Calculated properties

crystal & functional & remark & 0 K thermochemical threshold energy [eV] \\
\hline
reaction RhOBr2(g) + e⁻ → RhOBr(g) + Br⁻(g) & B2GP-PLYP-D3(BJ)//ωB97X-D3(BJ) & not checked against measurements & -0.64 \\
gas-phase ion-pair formation e⁻ + RhCp(PMe3) → RhCp⁻ + PMe3⁺ + e⁻ & PBE0-D3(BJ)//ωB97X-D3(BJ) & not checked against measurements; a ground state's spin is unsure & 8.97 \\
the gas-phase dissociative ionization e⁻ + ZrCl(OMe)2 → ZrCl(OMe)⁺ + OCH3 + 2 e⁻ & CCSD(T)//ωB97X-D3(BJ) & not checked against measurements & 11.82 \\
the gas-phase dissociative ionization e⁻ + Zr(MeCp) → Zr⁺ + MeCp + 2 e⁻ & B2GP-PLYP-D3(BJ)//ωB97X-D3(BJ) & not checked against measurements; a ground state's spin is unsure; an electronic state is unsure; an atom's spin-orbit lowering may be too small & 10.42 \\
gas-phase EI fragmentation HfCl3(NSi2H6) + e⁻ → [HfCl2(NSi2H6)]⁺ (rearrangement ion) + Cl + 2e⁻ & PBE0-D3(BJ)//ωB97X-D3(BJ) & not checked against measurements & 11.49 \\
gas-phase dissociative electron attachment e⁻ + AlMe2(OEt) → AlMe2 + OEt⁻ & PBE0-D3(BJ)//ωB97X-D3(BJ) & not checked against measurements & 3.22 \\
process e⁻ + TiCl4(AsH3) → TiCl4⁻ + AsH3 (DEA, gas phase) & PBE0-D3(BJ)//ωB97X-D3(BJ) & not checked against measurements & -2.72 \\
the gas-phase dissociative ionization e⁻ + TiHF → TiH + F⁺ + 2 e⁻ & r2SCAN-D4//ωB97X-D3(BJ) & not checked against measurements & 23.85 \\